Simulation summary

Calculations on CuAmOSe in P4/nmm, #129 with DFT-r2SCAN yield a reflectivity at 450 nm of 31 %, a reflectivity at 550 nm of 25 %, a reflectivity at 633 nm of 21 % and a reflectivity at 650 nm of 20 %.
Calculations on Ca3Ir in Cmcm, #63 with r2SCAN+rVV10 yield an unscreened Drude ħω_p of 3.13 eV, a smallest principal Drude plasma energy ħω_p of 2.87 eV, a lowest plasmon energy of 9.85 eV, a plasmonic FOM (−Re ε/Im ε) at 633 nm of 0.08, a solar absorptance of an opaque sample of 46 % and a visible light transmittance of a 10 nm film of 35 %.
Calculations on BaCu2Sb2 in P4/nmm, #129 with DFT-r2SCAN yield a shortest Cu–Sb bond length of 2.66 Å and a shortest Ba–Cu bond length of 3.47 Å.
With DFT-r2SCAN, we obtain for Ca2PtCu2 in Immm a worst-axis resistivity scaling figure of merit ρ0 × λ of 20.3 ×10⁻¹⁶ Ω m².
Calculations on Hf2ZrIn in I4/mmm with DFT-r2SCAN yield an unscreened Drude ħω_p of 3.52 eV, a smallest principal Drude plasma energy ħω_p of 2.09 eV, a lowest plasmon energy of 16.05 eV, a solar absorptance of an opaque sample of 42 %, a visible light transmittance of a 10 nm film of 20 % and a spectral width of the indefinite-permittivity range of 0.00 eV.
With DFT-r2SCAN, we obtain for MgNbAu2 in P4/mmm, #123 an electric field gradient Vzz at Mg of 0.03 ×10²¹ V/m², an electric field gradient Vzz at Nb of 4.35 ×10²¹ V/m², an EFG asymmetry parameter η at the Nb site of 0.00, an unsigned quadrupole coupling constant (QCC) of Nb of 33.7 MHz and a highest ν_NQR(Nb) of 5.61 MHz.
With DFT-r2SCAN, we obtain for PbLuF5 in C2/c, #15 a ΔEf of -3.62 eV atom⁻¹.
Calculations on YMnCl6 in C2, #5 with r2SCAN+U+rVV10 shifted to the HSE06 gap yield an index of refraction at 589 nm for light polarized 45° from the c-axis of 1.87, a refractive index n along [010] at λ = 589 nm of 1.91 and a real part of the refractive index at 589 nm with the electric field 27° off the a axis of 2.18.
Calculations on Mn4AuGeC2 in P-6m2, #187 with DFT-r2SCAN yield a net magnetization of 0.00 μB per atom.
Calculations on Cu4Zn3Ga2 in R-3m, #166 with DFT-r2SCAN yield a CIELAB lightness L* of 81, a CIELAB a* (+ red, − green) of 6, a yellowness (b*) of 1 and a C* of 6.
With DFT-r2SCAN, we obtain for Sc6SiBi2 in P-62m, #189 an average atomic basin volume of scandium from Bader analysis of 14.6 Å^3, an average atomic basin volume of silicon from Bader analysis of 36.5 Å^3 and an average atomic basin volume of bismuth from Bader analysis of 41.9 Å^3.
Calculations on the 193Ir Mössbauer effect in TiMnCo2Ir2Ga2 in P-4m2, #115 with DFT-r2SCAN yield an isomeric shift of iridium referred to Ir metal of 0.50 mm/s.
Calculations on Mg2IrIn3 in P63/mmc with DFT-r2SCAN yield an Im ε_inter at ħω = 3 eV of 15 and an Im ε_inter at ħω = 5 eV of 6.7.
Calculations on MgRhPtIn in F-43m, #216 with DFT-r2SCAN yield an unscreened Drude ħω_p of 5.47 eV, a lowest plasmon energy of 14.89 eV, a plasmonic FOM (−Re ε/Im ε) at 633 nm of 0.29, a solar absorptance of an opaque sample of 41 %, a visible light transmittance of a 10 nm film of 37 % and an average interband dielectric loss factor ε″ over the 800–2500 nm band of 23.
With r2SCAN+U, we obtain for YCrIrO6 in P-31c a shortest Ir–O bond length of 1.93 Å, a shortest Cr–O bond length of 1.95 Å and a shortest Y–O bond length of 2.29 Å.
With DFT-r2SCAN, we obtain for A-type Pm2O3 a rigidity modulus of 49.2 GPa, a Young's modulus E of 132 GPa, a Poisson ratio of 0.34, a ρ of 7.45 g cm⁻³, a bulk modulus of 134 GPa and an elastic anisotropy index Aᵁ of 3.4. When it is measured, the density is 7.53 g/cm³ (hexagonal).
With DFT-r2SCAN, we obtain for SrAg2Au3 in Cmcm, #63 a mean net atomic charge of Sr from Bader analysis of 1.50 e, a mean net atomic charge of Ag from Bader analysis of 0.02 e and a mean net atomic charge of Au from Bader analysis of -0.51 e.
With DFT-r2SCAN, we obtain for CaMgPt2Al in I-4m2 an electric field gradient Vzz at Ca of 2.84 ×10²¹ V/m², an EFG asymmetry parameter η at the Ca site of 0.00, an unsigned quadrupole coupling constant (QCC) of Ca of 2.80 MHz, a highest ν_NQR(Ca) of 0.601 MHz, an electric field gradient Vzz at Mg of 0.58 ×10²¹ V/m² and an EFG asymmetry parameter η at the Mg site of 0.00.
With r2SCAN+U+rVV10, we obtain for TlVSbCl6 in P312, #149 a shortest V–Cl bond length of 2.50 Å, a shortest Sb–Cl bond length of 2.66 Å and a shortest Tl–Cl bond length of 3.15 Å.
Calculations on CoZn15 in P-6m2, #187 with DFT-r2SCAN yield a ΔEf of -0.01 eV atom⁻¹.
With r2SCAN shifted to the HSE06 gap, we obtain for Sn2GeF6 in P-1 a real part of the refractive index at 589 nm with the electric field 51° off the a axis of 1.82, a refractive index n at 13° from [010] (λ = 589 nm) of 1.83 and an index of refraction at 589 nm for light polarized 37° from the c-axis of 1.85.
With r2SCAN+rVV10, we obtain for RaTeSe2 in Pm a DOS at EF of 0.055 per eV per atom.
Calculations on BaSc4Si5O17 in P2_1/m, #11 with DFT-HSE06 yield a calculated minimum direct band gap of 6.49 eV and a calculated fundamental gap including spin–orbit effects of 6.44 eV.
With r2SCAN+U, we obtain for MnSnO4 in I41md a net magnetization of 0.00 μB per atom.